Calculated properties

Formula & Symmetry & System & Method & Remark & Result \\
\hline
CH₃C(C)C(CH)CH₃(a) → CH₃C(C)CCH₃(a) + CH(a) on the ruthenium (0001) surface & - & - & RPBE//rev-vdW-DF2 & - & forward barrier Ea,fwd, referenced to the adsorbed reactant 0.83 eV \\
4H-silicon carbide & P6₃mc & Cr on the Si site (Cr_Si), 4H polytype, charge 0, spin 1, on the quasi-cubic site of Si, about C3v symmetry, nucleus: Si with 4 C at 1.88 to 1.89 Å, 5.07 Å from the atom with the most spin & r²SCAN on HSE06 geometries & the isotropic part lacks core polarization & Fermi-contact hyperfine coupling a for silicon-29 0.79 MHz; ²⁹Si anisotropic HFCC A_aniso (A∥ = A_iso + 2A_aniso) -0.08 MHz \\
RuCp2 adsorbed on Mo(110), with half a layer of O in threefold hollows (2×1) & - & non-dissociative adsorption, θ = 0.89 nm⁻² & RPA@PBEsol//r²SCAN+rVV10 & not checked against measurements & Ead (negative values indicate attraction to the surface) -0.65 eV \\
reactant complex of the gas-phase abstraction Ru(EtCp)2 + H → Ru(cyclo[C(CH2CH2)CHCHCHCH])(EtCp) + H2 & - & spin-1/2 state & PW6B95-D3(BJ)//ωB97X-D3(BJ) & not checked against measurements & relative enthalpy at 298 K (vs. separated reactants) -2.5 kJ mol⁻¹ \\
low-density a-InGaZnO₄ (ρ = 4.75 g/cm³) & - & O atom (bonded to 2 In and 1 Zn at 1.89 to 2.11 Å), no defects, quench #5 & r²SCAN with semicore states & such values missed their lab check; a learned potential made the glass & electric quadrupole coupling constant C_Q of the O-17 nucleus 5.32 MHz \\
fluorite-type cobalt disilicide & Fm3̄m & - & PBEsol + Boltzmann transport & the same calculation in r2SCAN missed its lab check & electron-phonon resistivity ρe-ph at T = 295 K 8.92 μΩ cm; electron-phonon resistivity ρe-ph at T = 373 K 11.9 μΩ cm; electron-phonon resistivity ρe-ph at T = 673 K 22.8 μΩ cm \\
hydrogenated amorphous silicon carbonitride (SiCN:H) with 39% H (modelled as Si36N22C28H54) & - & reaction Si-N + H2S → Si-SH + H-N of one molecule with one Si-N bond, at one 1.77 Å bond picked for a low transition state, with the attacked Si bonded to 2 N and 2 C, and the leaving N to 1 H and 2 Si at angles of 116° and 118° to the bond & transition-state theory on r²SCAN+rVV10 & not checked against measurements; the glass is a bond-switching model; may be several orders of magnitude too high; the highest of 2 saddles; the attacked bond doesn't fully break; a higher saddle may lie on the way; no tunnelling or back reaction & log10 of the reaction rate constant k in s⁻¹ at 25 °C, starting from the molecular precursor state beside the bond 1.2; log10(r/s⁻¹) for the per-bond rate r at 25 °C and an equilibrium gas pressure of 1 bar 0.5 \\
N2O adsorbed on Ir(111) & - & - & optB88-vdW//rev-vdW-DF2 & the same calculation in rev-vdW-DF2 missed its lab check on binding energies & adsorption Gibbs free energy ΔG_ads(T, p) at T = 200 °C and p = 10 Pa, harmonic approximation 0.57 eV; adsorption Gibbs free energy ΔG_ads(T, p) at T = 300 °C and p = 10 Pa, harmonic approximation 0.81 eV; adsorption Gibbs free energy ΔG_ads(T, p) at T = 400 °C and p = 10 Pa, harmonic approximation 1.05 eV \\
H₂O⁺ + NbF₅ + 2e⁻ fragmentation channel of gas-phase NbF₅(OH₂) under electron impact & - & - & PBE0-D3(BJ)//ωB97X-D3(BJ) & not checked against measurements & reaction threshold energy from thermochemistry at 0 K 13.13 eV \\
NH3 adsorbed on α-quartz SiO2(10-10) with 7.6 vicinal silanols per nm² & - & non-dissociative adsorption, θ = 0.76 nm⁻² & rev-vdW-DF2//r²SCAN+rVV10 & the same calculation in r2SCAN+rVV10 missed its lab check & Ead (negative values indicate attraction to the surface) -0.72 eV \\
amorphous In-Ga-Zn oxide (In:Ga:Zn = 2:1:2) & - & O atom (bonded to 1 In and 3 Zn; 3.96 Å from the defect) at interstitial H (charge -1; as a hydroxyl; nearest metals Zn at 2.5 Å, In at 2.7 Å, Ga at 2.7 Å, Ga at 2.9 Å and Ga at 3.0 Å) & LAK on r²SCAN geometries & such values missed their lab check; a learned potential made the glass; it may ionize in a larger cell; metals trap two of the electrons, and in HSE06 such forms are almost never as stable as charge +1; includes a lasting rearrangement of the glass & electric quadrupole coupling constant C_Q of the O-17 nucleus 2.16 MHz \\
β-Si₃N₄(0001) (NH₂: 6.0 nm⁻², NH: 6.0 nm⁻²) & - & band of the bend of NH bonded to Hf and Si (one mode per cell) at the reacting site after the step N-H* + Hf(MeCp)2Me(OMe) → N-Hf(MeCp)2(OMe)* + CH4, 1.5 nm² per periodic cell & DFT (PBEsol) & not checked against measurements; the product may have lower forms & per-cell infrared absorption intensity for light polarized normal to the surface 40 km/mol \\
monoclinic ZrO2 & P21/c & Li migration by the interstitial mechanism, path: the lowest for long-range travel within one plane, charge +1 & DFT (PBEsol) & a rival form or path lies close; not checked against measurements & lowest eigenvalue of the saddle-point elastic dipole tensor relative to the orientation-averaged ground state (positive for lattice expansion) -4.9 eV; intermediate principal component of the activation elastic dipole, saddle point minus orientation-averaged ground state (positive if it expands the crystal) 7.7 eV; maximum eigenvalue of the elastic dipole difference P_saddle − ⟨Pgs⟩, with ⟨ ⟩ the average over orientations (positive = expansive) 9.5 eV \\
Cd–Sn pair (neutral atoms, isolated) & - & lowest unrestricted SCF solution located & scalar-relativistic r²SCAN & - & ⟨S²⟩(R = 0.35 Å) 2.02; ⟨S²⟩(R = 0.4 Å) 2.02; ⟨S²⟩(R = 0.45 Å) 2.02; ⟨S²⟩(R = 0.5 Å) 1.00; ⟨S²⟩(R = 0.6 Å) 0.00; ⟨S²⟩(R = 0.7 Å) 0.00 \\
gas-phase reaction InMe2(OPh) → InMe2 + OPh & - & - & a collision-limit estimate on PBE0-D3(BJ) & not checked against measurements & upper limit of log10 k∞ (k∞ in s⁻¹) at 200 °C -10.7; upper limit of log10 k∞ (k∞ in s⁻¹) at 300 °C -5.5; upper limit of log10 k∞ (k∞ in s⁻¹) at 400 °C -1.7 \\
magnesium oxide & Fm3̄m & recoil event initiated on the magnesium sublattice, 6-fold coordinated by O, 184 atoms in the cell, 0 K, knock-on direction ≈3° from [111] and 52° from an outward bond vector, O atom 3.6 Å ahead and 0.2 Å off that line, one run with recoil energy 67.5 eV & r²SCAN molecular dynamics & - & instantaneous KE of the primary recoil (t = 34.33 fs) 0.09 eV; instantaneous KE of the primary recoil (t = 50.86 fs) 0.39 eV; instantaneous KE of the primary recoil (t = 77.13 fs) 1.99 eV; instantaneous KE of the primary recoil (t = 114.33 fs) 6.16 eV; instantaneous KE of the primary recoil (t = 171.17 fs) 1.03 eV; instantaneous KE of the primary recoil (t = 256.66 fs) 0.38 eV \\